Q: What does MS-B86bl give for the (001) face of AuAg (Imma, No. 74) (16.2 Å film)?
A: The density of electronic states g(E) within roughly 0.2 eV on either side of the Fermi level is 0.290 states/eV per atom.

Q: What does DFT (PBEsol) give for the (100) surface of EuZn2Sn2 (P4/nmm) (9.1 Å film)?
A: The average nearest-neighbor distance ⟨dNN⟩ is 2.796 Å, the film thickness (nucleus to nucleus) is 7.309 Å and the shortest interatomic distance d_min is 2.601 Å.

Task: estimate the optB88-vdW result for an arsenic-for-selenium substitution (AsSe) (site 2 of 7) in Hf₂Zr₂SSe₇ (P3m1, No. 156) (1 in 28) (remark: doubtful: it includes the strain energy of another functional's geometry).
Answer: substitutional energy 2.08 eV

Q: What does DFT (r2SCAN) give for a neutral platinum antisite on the hafnium site (PtHf) in La₂HfZrPt₂ (C2/c, No. 15) (24-atom cell)?
A: The density of electronic states g(E) within roughly 0.4 eV on either side of the Fermi level is 0.905 states/eV per atom.

Task: estimate the HSE06+BSE result for a 2D slab of MgPSe₃ (R-3, No. 148) (1 layer).
Answer: ground-state direct-exciton binding energy 0.850 eV

Task: estimate the DFT (PBEsol) result for Ba₂Hf₃O₈ (C2/m, No. 12).
Answer: isotropic shear modulus μ (Hill approximation) 43.00 GPa, Young's modulus E in the Hill approximation 114.6 GPa, νH 0.333, polycrystalline longitudinal elastic wave velocity vl 4.782 km s⁻¹, isotropic aggregate VS 2.396 km s⁻¹ and elastic Debye temperature θD 317.6 K

Task: estimate the DFT (PBEsol) result for a zinc-for-gold substitution (ZnAu) (next to 6 Al and 3 Sc) in ScAuAl (P-62c, No. 190) (1 in 12).
Answer: substitutional energy 1.10 eV

Task: estimate the r²SCAN-L result for a substitutional rhenium impurity (ReIr) in Ir (I4/mmm, No. 139) (1 in 36).
Answer: density of electronic states g(E) within roughly 0.4 eV on either side of the Fermi level 0.950 states/eV per atom

Task: estimate the BEEF-vdW result for the (010) face of MgSc₆Cu₅ (Cmmm, No. 65) (6.9 Å film) (remark: doubtful).
Answer: density of electronic states g(E) within roughly 0.2 eV on either side of the Fermi level 1.089 states/eV per atom

Task: estimate the DFT (r2SCAN) result for a (100)-oriented slab of TiAu (about 14 Å thick, with Cu for the outermost Au).
Answer: net magnetization 0.65 μ_B/atom

Q: What does DFT (r2SCAN) give for a neutral arsenic antisite on the antimony site (AsSb) (next to 5 In and 1 Sb) in In₃AsSb₂ (Cm, No. 8) (24-atom cell, from the pure elements) (remark: doubtful: it includes the strain energy of another functional's geometry)?
A: The formation energy E_f is -0.17 eV.

Task: estimate the PET-OMat-S (machine-learned potential) result for a palladium-for-platinum substitution (PdPt) (site 3 of 4) in HfPt₉Zn₂ (P4/mmm, No. 123) (1 in 18).
Answer: substitutional energy 0.01 eV

Task: estimate the hybrid DFT (HSE06) result for Sb substituting for Sn (next to 3 In, 4 Ni and 2 Rh) in RhNi5In3Sn3 (Pmm2) (1 in 6).
Answer: substitutional energy 0.11 eV

Q: What does AM05 give for Ti₂InN (P6₃/mmc, No. 194)?
A: The density of electronic states g(E) within roughly 0.4 eV on either side of the Fermi level is 0.536 states/eV per atom.

Q: What does HSEsol give for the (110) surface of BaCa3Se4 (P4/mmm) (6.1 Å film)?
A: The E_vac − E_VBM is 4.93 eV.

Q: What does DFT (PBEsol) give for CaAuGa (C2/m, No. 12)?
A: The calculated band gap Eg is 0.00 eV.

Q: What does HISS give for the (010) surface of La3Bi7 (Cmmm) (13.1 Å film) (remark: doubtful: it includes the strain energy of another functional's geometry)?
A: The surface energy γ is 0.51 J m-2.

Q: What does MACE-MPA-0 (machine-learned potential) give for a neutral cobalt monovacancy (VCo) (next to 12 Co) in IrCo₄ (I4/mmm, No. 139) (25-atom cell, Co-rich)?
A: The formation energy E_f is 1.78 eV.

Task: estimate the r²SCAN+rVV10 result for the (101) surface of CaGe3 (I4/mmm) (12.6 Å film).
Answer: work function Φ 4.22 eV

Q: What does hybrid DFT (HSE06) give for the (110) face of WFe₂Al (P4/mmm, No. 123) (4.0 Å film)?
A: The work function Φ is 4.52 eV.

Q: What does mBEEF give for the (110) surface of VNi2Ga (Fm-3m) (8.1 Å film)?
A: The work function Φ is 4.69 eV.

Task: estimate the DFT (r2SCAN) result for a neutral interstitial oxygen atom (Oᵢ) in Sr₂Cu (C2/m, No. 12) (36-atom cell, Cu-rich).
Answer: formation energy E_f -5.26 eV

Task: estimate the DFT (r2SCAN) result for a gallium-for-zinc substitution (GaZn) (site 2 of 2) in CdHgZnS₃ (Pmm2, No. 25) (1 in 4).
Answer: substitutional energy 1.01 eV

Task: estimate the BEEF-vdW result for a neutral gallium monovacancy (VGa) (5-fold site) in Y₂AuCu₄Ga₃ (P-4m2, No. 115) (30-atom cell, from the pure elements) (remark: doubtful: it includes the strain energy of another functional's geometry).
Answer: formation energy E_f 0.46 eV

Q: What does hybrid DFT (HSE06) give for LaInSe₂ (Pmc2₁, No. 26)?
A: The average volume per atom is 26.5 Å3/atom.

Q: What does DFT (PBEsol) give for a neutral copper monovacancy (VCu) (next to 1 Cu and 4 S) in Ba₂LaCu₅S₆ (C2/m, No. 12) (42-atom cell) (remark: doubtful: a label or description may not fit the structure that was computed)?
A: The avg. 1NN radial relaxation around the defect (+ outward, − inward) is -0.505 Å and the largest host-atom relaxation distance is 2.448 Å.

Task: estimate the DFT (r2SCAN) result for a nitrogen-for-carbon substitution (NC) in MAX-phase Ti₂GaC (1 in 8).
Answer: density of electronic states g(E) within roughly 0.4 eV on either side of the Fermi level 0.349 states/eV per atom

Task: estimate the hybrid DFT (HSE06) result for a neutral magnesium antisite on the lanthanum site (Mg_La) in MgLa₂VO₆ (R-3, No. 148) (30-atom cell) (remark: doubtful).
Answer: calculated largest gap near EF 1.988 eV

Task: estimate the DFT (r2SCAN) result for the (100) face of ScRu₂Ga₂ (P4/mbm, No. 127) (7.0 Å film).
Answer: average nearest-neighbor distance ⟨dNN⟩ 2.524 Å, film thickness (nucleus to nucleus) 5.719 Å and shortest interatomic distance d_min 2.484 Å

Task: estimate the MS-PBEl result for Se substituting for S in TiS (P63/mmc) (6.25% Se).
Answer: density of electronic states g(E) within roughly 0.4 eV on either side of the Fermi level 0.585 states/eV per atom

Q: What does hybrid DFT (HSE06) give for Zn₆S₂TeSe₃ (P1, No. 1)?
A: The average volume per atom is 22.9 Å3/atom.

Task: estimate the hybrid DFT (HSE06) result for a (100)-oriented slab of BaZnTiSe₄ (about 12 Å thick (on the ordered crystal's own axes)).
Answer: calculated band gap Eg 2.63 eV